Simulation summary

When the monoclinic ordered CoGe0.5Si0.5(100) surface (P21, monoclinic) (17.9 Å film) is calculated with PET-OMat-S (machine-learned potential), the specific surface energy is 1.39 J m⁻². When Mn_Ti in monoclinic thorium titanate (ThTi2O6) (C2/c, monoclinic) (1 in 8) is calculated with r2SCAN meta-GGA, the lattice parameter a is 10.84 Å, the unit-cell parameter b is 8.566 Å, the cell length c is 5.178 Å, the ⟨dNN⟩ (dopant site, 6-fold coordination) is 1.899 Å and the relative variation of the volume per atom is -0.629 %. When the (11-20) surface of Sn2SSe (R-3m) (6.2 Å film) is calculated with DFT (PBEsol), the mean nearest-neighbour distance is 2.789 Å, the film thickness measured between the outermost atomic centers is 3.956 Å and the minimum distance between any two atoms is 2.711 Å. When the rhombohedral ZrHfCN(11-20) surface (R3m, rhombohedral) (6.5 Å film) is calculated with PET-OMAD-S (machine-learned potential), the specific surface energy is 3.19 J m⁻².